Calculated properties

orthorhombic Hf0.5Zr0.5O2(100) on amorphous SiO2, O vacancy (charge 0; 5.8 Å into the amorphous SiO2 from the interface; nearest its centre are Si at 1.2 Å, Si at 1.3 Å and O at 2.1 Å) in a stack; PBEsol on HSE06 geometries (remark: atoms' shifts narrowly missed their lab check; one small model of the interface; the alloy is an ordered stand-in); initial-state Si 2p binding-energy shift caused by the defect (one atom 1.2 Å from the defect's centre): -0.22 eV; initial-state Si 2p binding-energy shift caused by the defect (one atom 1.3 Å from the defect's centre): -0.21 eV; initial-state O 1s binding-energy shift caused by the defect (one atom 2.1 Å from the defect's centre): 0.12 eV; initial-state O 1s binding-energy shift caused by the defect (one atom 2.2 Å from the defect's centre): 0.07 eV; initial-state O 1s binding-energy shift caused by the defect (one atom 2.3 Å from the defect's centre): 0.06 eV; initial-state O 1s binding-energy shift caused by the defect (one atom 2.4 Å from the defect's centre): 0.03 eV
β-Si3N4 (P63/m), Mg on Si's site next to P on Si's site, charge +1, spin 1, about C1 symmetry, nucleus: Si with 4 N at 1.72 to 1.74 Å, 3.54 Å from the atom with the most spin; r²SCAN on HSE06 geometries; net spin on the atom (in its Voronoi cell): -0.002 electrons
Si, Ga$_\text{Si}$–Pt$_\text{Si}$ complex, Q = 0, S = 1/2, point group ~Cs; DD-PBE0 on HSE06 geometries; net spin on all the Ga atoms: 0.02 electrons; net spin on all the Pt atoms: 0.20 electrons; net spin on all the Si atoms: 0.79 electrons
amorphous mixed oxide of indium, gallium and zinc in the atomic proportions 5:1:3, O atom (neighbours Ga at 1.86 Å (which has 4 O), Zn at 1.97 Å (4 O), In at 2.19 Å (5 O), In at 2.35 Å (6 O); 3.06 Å from the defect) at an O vacancy with one H 2.4 Å away (charge 0; as H on metal; the missing O was bonded to 2 In, 1 Ga and 1 Zn; the metals nearest to the vacant site are In at 2.0 Å, In at 2.0 Å, In at 2.6 Å, In at 3.3 Å and Ga at 3.5 Å); r2SCAN (remark: not checked against measurements; a learned potential made the glass; the structure isn't a minimum in HSE06; it may ionize in a larger cell; this form is never the stable one in HSE06); isotropic ¹⁷O hyperfine coupling: -41.0 MHz; principal ¹⁷O hyperfine value (smallest in size): -33.4 MHz; principal ¹⁷O hyperfine value (middle in size): -33.4 MHz; principal ¹⁷O hyperfine value (largest in size): -56.3 MHz
Ga_Ti in a-Ti$_{38}$B$_{25}$N$_{37}$, sample mean, one value per site; RPBE on r²SCAN geometries (remark: not checked against measurements; a learned potential made the glass; sites were chosen for an easy hop of the host's atom); binding energy to a neighbouring Ti vacancy (positive if they attract): 0.05 eV
amorphous In-Ga-Zn oxide (In:Ga:Zn = 5:1:6), O atom (bonded to 2 In and 2 Zn; 3.60 Å from the defect) at interstitial H (charge +1; as a hydroxyl; nearest metals Zn at 2.2 Å, In at 2.5 Å, Zn at 2.5 Å, In at 2.5 Å and In at 2.6 Å); r2SCAN (remark: not checked against measurements; a learned potential made the glass; without the cell's charged background, about 0.2 eV higher per unit of positive charge; with the core hole its sign may differ); initial-state O 1s binding-energy shift (relative to its element's mean in the defect-free film): 0.17 eV; initial-state O 1s binding-energy shift (relative to the same atom without the defect): 0.45 eV
interstitial-type O defect near the boundary of non-crystalline HfO$_2$ on non-crystalline Al$_2$O$_3$, 4.4 Å from interface 2 in a-HfO$_2$, coordinated by 1 Hf and 2 O in the +2 charge state and by 3 Hf in the -2 charge state; HSE06 (remark: one site in one model; this method missed its lab check); isotropic O-17 hyperfine coupling of the atom with the most spin (charge state +1): -50.0 MHz
ZrB$_2$ (P6/mmm), Re$_\text{Zr}$ defect, Δμ$_i$ ≤ 0 and vacancy E$_f$ ≥ 0 as the only bounds on the rich limits, no limits from other compounds; RPBE on r²SCAN geometries (remark: not checked against measurements; may not be converged with the cell's size); solution energy (Zr-rich, Re from bulk Re): 3.82 eV; solution energy (B-rich, Re from bulk Re): 0.83 eV
GaN, Ca$_\text{Ga}$–Li$_\text{Ga}$ complex, charge -2, spin 1/2, about Cs symmetry, nucleus: N with 2 Ga at 1.90 Å, 1 Li at 2.07 Å and 1 Ca at 2.19 Å, with the most spin; DD-PBE0 on HSE06 geometries; isotropic ¹⁴N hyperfine coupling a: 26.2 MHz; axial ¹⁴N hyperfine coupling b (A∥ = a + 2b): 36.9 MHz; quadrupole coupling eQVzz/h of ¹⁴N: 4.75 MHz; net spin on the atom (in its Voronoi cell): 0.796 electrons
fluorinated anatase TiO$_2$(101) slab with F densities of 5.2 nm⁻² (terminal) and 5.2 nm⁻² (bridging), C atom (bonded to 3 H and C) of intact adsorbed EtOH, surface coverage 0.86 nm⁻²; r²SCAN ΔSCF on r²SCAN+rVV10 geometries (remark: not checked against measurements); core-level C 1s binding-energy shift (relative to C bonded to 3 H and C in gaseous EtOH): 0.49 eV; initial-state part of the C 1s shift (relative to C bonded to 3 H and C in gaseous EtOH): 1.69 eV; final-state (screening) part of the C 1s shift (relative to C bonded to 3 H and C in gaseous EtOH): -1.20 eV
pristine tungsten (110) substrate, surface W atom (bonded to 10 W, and to S of the adsorbate; level with the adsorbate-free surface's top heavy atom; one of 3 alike) beside reacted SOCl2 (split into S (on W), O (on W) and 2 × Cl (on W)), surface coverage 0.88 nm⁻²; r²SCAN+rVV10 (remark: other products may be lower); shortest bond length W-W: 2.68 Å; longest bond length W-W: 3.32 Å; bond length W-S (to the adsorbate): 2.41 Å
HfO2 (Pca21), interstitial O, net spin 1 μB at charge -1 and 0 μB at charge -2; r2SCAN (remark: one charge is never the lowest (negative U); such barriers missed their lab check, and real ones can be far lower); classical capture barrier from the configuration-coordinate curves (electron capture at charge -1): 0.66 eV
a-In-Ga-O (cation ratio In:Ga = 2:1), O atom (neighbours Ga at 1.88 Å (which has 4 O), In at 2.10 Å (5 O), In at 2.12 Å (5 O); 3.07 Å from the defect) at an O vacancy holding one H (charge -1; as H on metal; the missing O was bonded to 2 In and 1 Ga; nearest metals Ga at 1.9 Å, In at 2.2 Å, In at 2.3 Å, In at 3.0 Å and In at 3.6 Å); r2SCAN (remark: not checked against measurements; a learned potential made the glass; it may ionize in a larger cell; metals trap two of the electrons, and in HSE06 such forms are almost never as stable as charge +1; includes a lasting rearrangement of the glass; without the cell's charged background, about 0.2 eV higher per unit of positive charge; with the core hole its sign may differ); initial-state O 1s binding-energy shift (relative to its element's mean in the defect-free film): 0.12 eV; initial-state O 1s binding-energy shift (relative to the same atom without the defect): -0.47 eV
InF3(01-12), ligand transfer F* + GeCl4 → Cl* + GeFCl3, which hands Cl to a top In atom (originally bonded to 6 F), 1.17 nm² cell; r²SCAN+rVV10 (remark: not checked against measurements); energy of the most strongly bound state found (relative to the separated reactants): -1.00 eV; reaction energy (from the most strongly bound state found to the separated products): 0.76 eV
4H-SiC, vanadium substitutional on silicon next to fluorine in an interstitial position, ground-state structure at each charge state q; HSE06 (remark: not checked against measurements); relaxation volume (charge 0): 10.2 Å³; slope of the formation energy with tensile biaxial strain in the (001) plane (charge 0): -280 meV/%; slope of the formation energy with tensile strain under uniaxial stress along [100] (charge 0, minimum over orientations): -115 meV/%; slope of the formation energy with tensile strain under uniaxial stress along [100] (charge 0, maximum over orientations): -102 meV/%
Ni$_2$Si (Pnma), Fe$_\text{Ni}$ defect, most favorable crystallographically distinct site; PBEsol on r²SCAN geometries (remark: not checked against measurements); solution energy (against bulk Fe and bulk Ni): 0.42 eV
amorphous mixed oxide of indium, gallium and zinc in the atomic proportions 4:1:1, In atom (bonded to 6 O at 2.11 to 2.54 Å), defect-free quenched configuration #7; r²SCAN with semicore states (remark: such values missed their lab check, which had only other elements; a learned potential made the glass); quadrupole coupling C_Q of ¹¹⁵In: 184 MHz
Al$_4$Sb$_3$As (P$\bar{4}$3m), Mg$_\text{Al}$ defect, ordered alloy, under the most favorable growth conditions for the defect, Δμ_Mg = -0.82 eV and Δμ_Al = -0.48 eV relative to the elemental phases; r²SCAN+rVV10 with HSE06 band edges (remark: not checked against measurements); formation energy with Fermi level at valence band top (charge 0): 1.07 eV; formation energy with Fermi level at valence band top (charge -1): 1.19 eV; formation energy with Fermi level in mid gap: 0.47 eV
ZrHfO$_4$ (Pc), N$_\text{O}$–Si$_\text{Hf}$ complex, polar orthorhombic phase, Hf and Zr in alternate (001) planes, charge 0, spin 1/2, on the O site with 2 Hf and 1 Zr at a mean 2.11 Å, about C1 symmetry, nucleus: O with 2 Zr at 2.11 to 2.34 Å and 2 Hf at 2.15 to 2.22 Å, 2.9 Å from the atom with the most spin; HSE06 (remark: this charge is never the stable one); isotropic ¹⁷O hyperfine coupling a: -6.52 MHz; axial ¹⁷O hyperfine coupling b (A∥ = a + 2b): -2.88 MHz; quadrupole coupling eQVzz/h of ¹⁷O: -1.53 MHz; field-gradient asymmetry η: 0.30; net spin on the atom (in its Voronoi cell): 0.016 electrons; net s spin on the atom (in its PAW sphere): 0.001 electrons
amorphous mixed oxide of indium, gallium and zinc in the atomic proportions 1:3:2, In atom (with a share of the trapped electrons; neighbours O at 2.23, 2.24, 2.25, 2.25 and 2.46 Å; nearest metal Ga at 2.57 Å; 3.62 Å from the defect) at interstitial H (charge -1; as a hydroxyl; nearest metals Ga at 2.3 Å, Zn at 2.4 Å, Zn at 2.7 Å, In at 2.8 Å and Ga at 2.8 Å); r2SCAN (remark: a learned potential made the glass; metals trap two of the electrons, and in HSE06 such forms are almost never as stable as charge +1; includes a lasting rearrangement of the glass); gain of s electrons in the atom's sphere (relative to the same atom without the defect): 0.10
one CO2 molecule on free-standing monolayer h-BN with a triangular 16-atom hole (ten B and six N) whose 12 rim atoms are replaced by O, the relaxed defect's two sides differ, and one is called the upper, in its physisorption well on the way in from above; r²SCAN+rVV10; height of its centre of mass above the sheet's mid-plane: -0.09 Å; lateral distance of its centre of mass from the defect's centre: 1.76 Å; acute angle between the molecule's axis and the sheet's normal: 4 degrees; Bader charge of the molecule: -0.01 e; shortest distance from the molecule's C to the sheet's O: 2.82 Å; shortest distance from the molecule's O to the sheet's O: 3.05 Å
monoclinic ZrO$_2$ (P2$_1$/c), Sr$_\text{Zr}$–V$_\text{O}$ complex, charge -1, spin 1/2, on the O site with 3 Zr at a mean 2.09 Å, about C1 symmetry, nucleus: O with 3 Zr at 2.07 to 2.15 Å, 2.15 Å from the atom with the most spin; HSE06; principal ¹⁷O hyperfine value (smallest in size): -3.61 MHz; principal ¹⁷O hyperfine value (middle in size): -3.65 MHz; principal ¹⁷O hyperfine value (largest in size): -10.8 MHz; core-polarization part of the isotropic ¹⁷O hyperfine coupling: 1.52 MHz
bare Ir(111), ordered monolayer of the thiol C11H24S (R-SH → RS* + ½ H2, R = undecyl), 5.24 molecules per nm², 1 per cell; rev-vdW-DF2 (remark: not checked against measurements; a thicker slab probably binds a little more strongly); reaction energy per molecule (from the uncoated surface and the gas, negative if favourable): -2.43 eV; reaction energy per area (from the uncoated surface and the gas, negative if favourable): -12.7 eV/nm²
aqueous [As(C$_2$H$_3$O$_2$)$_2$(OH)] complex, trigonal pyramidal, singlet, ligand bound by 2 carboxyl O; ligand, in any protonation state: acetate; B3LYP-D4/C-PCM with no outer waters; shortest bond length from As to the ligand's carboxyl O: 1.866 Å; longest bond length from As to the ligand's carboxyl O: 1.898 Å; bond length from As to hydroxide: 1.788 Å
Al2O3 on Si(001), Si atom (bonded to 1 H at 1.67 Å and 4 Si at 2.35 to 2.53 Å; bonded to the added H; 8.4 Å into the Si from the interface) at interstitial H (charge -1; 7.4 Å into the Si from the interface) in a stack; r²SCAN ΔSCF on HSE06 geometries (remark: atoms' shifts narrowly missed their lab check; one small model of the interface; the frozen core made Si's shifts 12% too large in test molecules); core-level Si 2p binding-energy shift (relative to the same atom without the defect): -0.48 eV
gaseous TaF4(NHMe), name: tetrafluoro(methylamido)tantalum; CCSD(T)//ωB97X-D3(BJ) (remark: not checked against measurements); vertical ionization energy: 10.54 eV; adiabatic ionization energy: 9.39 eV; vertical electron affinity: 0.23 eV; adiabatic electron affinity: 0.76 eV; anion vertical detachment energy: 1.39 eV
gaseous ZrF2(NMe2), name: (dimethylamido)difluorozirconium; binary-encounter-Bethe (BEB) theory on G0W0 levels//ωB97X-D3(BJ) (remark: not checked against measurements); electron-impact ionization rate coefficient (Maxwellian electrons, kT = 2 eV): 8e-16 m³/s; electron-impact ionization rate coefficient (Maxwellian electrons, kT = 3 eV): 4.3e-15 m³/s; electron-impact ionization rate coefficient (Maxwellian electrons, kT = 5 eV): 2.2e-14 m³/s; electron-impact ionization rate coefficient (Maxwellian electrons, kT = 10 eV): 1e-13 m³/s
carbon-doped oxide (SiCOH) with one CH3 per Si (amorphous Si$_{22}$C$_{22}$O$_{33}$H$_{66}$ model), one Cl2 molecule, bottleneck geometry for a single cell: centre to nearest atom of the empty glass 2.22 Å, shortest guest–glass separation Cl···H 2.73 Å; r²SCAN on r²SCAN+rVV10 geometries (remark: not checked against measurements; the glass is a bond-switching model; for the intact gas, which may also react with the glass; what the saddle joins is unconfirmed; the barrier is only a lower bound for its path; a lower path may be missing); barrier to permeation (highest point of the easiest path through the glass, relative to the free gas): 0.43 eV; barrier to diffusion (highest point of the easiest path through the glass, relative to the lowest site): 0.41 eV
MoSi2 (I4/mmm), cleavage through a sheet of interstitial B in the (001) plane, C11b structure, 2.44 B per nm² or 1 per 4 primitive cells of the plane, neutral cell, cut between atomic planes 1.33 Å apart, with Si outermost on both sides; r2SCAN; traction (at a rigid opening of 2.2 Å): 4.35 GPa
amorphous mixed oxide of indium, gallium and zinc in the atomic proportions 2:1:2, Zn atom (bonded to 4 O at 1.98 to 2.10 Å), defect-free quenched configuration #6; LAK on r²SCAN geometries (remark: such values missed their lab check; a learned potential made the glass); quadrupole coupling C_Q of ⁶⁷Zn: 7.0 MHz
amorphous Ga-Zn oxide (Ga:Zn = 1:5), O atom (bonded to 1 Ga and 2 Zn; 2.93 Å from the defect) at interstitial H (charge -1; as a hydroxyl; nearest metals Zn at 2.4 Å, Zn at 2.5 Å, Zn at 2.5 Å, Zn at 2.8 Å and Zn at 3.1 Å); HSE06 on r²SCAN geometries (remark: such values missed their lab check; a learned potential made the glass; it may ionize in a larger cell; metals trap two of the electrons, and in HSE06 such forms are almost never as stable as charge +1; the sign means little, as η is near 1); quadrupole coupling C_Q of ¹⁷O: 4.07 MHz
aqueous cleavage of the Si-C bond of SiF3-C≡CH (a cluster model of a low-k film, as made or after a plasma) by acid hydrolysis with H3O⁺, 1 M etchant, 3 more waters treated explicitly, associative channel; ωB97M-V/C-PCM//B3LYP-D4 (remark: this method missed its lab check; probably too high, as the hydronium must stay beside the bond); Gibbs energy of the reactant complex relative to the separated reactants (25 °C): 43.3 kJ/mol; Gibbs energy of the first transition state relative to the separated reactants (Si-O forms and 2 H transfers, 25 °C): 118.7 kJ/mol; Gibbs energy of the intermediate relative to the separated reactants (adduct, 25 °C): 78.4 kJ/mol; Gibbs energy of the second transition state relative to the separated reactants (Si-C breaks and H transfer, 25 °C): 142.7 kJ/mol; Gibbs energy of the product complex relative to the separated reactants (25 °C): -9.6 kJ/mol